{"formula": "L12 PtNi3", "sg": "No. 221", "xc": "r²SCAN", "total magnetic moment per atom [μB per atom]": 0.73, "experiment": "saturation moment per atom 0.415 μB (Cu3Au type, 0 K, ordered state)"}
{"formula": "ScMnAu4", "sg": "C2/m", "case": "(010) surface, 7.2 Å film", "xc": "PBE", "total magnetic moment per atom [μB per atom]": 0.71}
{"formula": "Fe2CoNiB2", "sg": "No. 42", "xc": "r²SCAN", "total magnetic moment per atom [μB per atom]": 1.02}
{"formula": "Ca2Ti2MnO8", "sg": "C2/m", "case": "(110) surface, 15.6 Å film", "xc": "r²SCAN", "total magnetic moment per atom [μB per atom]": 0.23}